First-principles data

oxygen vacancy (V_O) close to the interface between amorphous Al2O3 and amorphous InGa3Zn2O8, 2.6 Å deep in the a-InGa3Zn2O8 layer measured from interface 1, bonded to 1 Ga and 2 Zn by HSE06 (remark: one site in one model; the glass itself may hold the carrier; includes a wider rearrangement of the stack; not converged with the cell's size; a lower structure may be missing; this method missed its lab check) => E_t − E_v (+2/0), a-InGa3Zn2O8 2.64 eV, (+2/0) charge transition level below the CBM of amorphous InGa3Zn2O8 0.22 eV, E_t − E_v (+2/0), a-Al2O3 2.40 eV, (+2/0) charge transition level below the CBM of amorphous Al2O3 3.04 eV